DFT results

## InGaZnO₄ (amorphous, quench rate = 3 K/ps), O atom (bonded to 1 In and 2 Ga at 1.86 to 2.20 Å), pristine, quenched model 7
LAK on r2SCAN geometries results
remark: such values missed their lab check; a learned potential made the glass
¹⁷O quadrupole coupling C_Q (eQV_zz/h): 5.42 MHz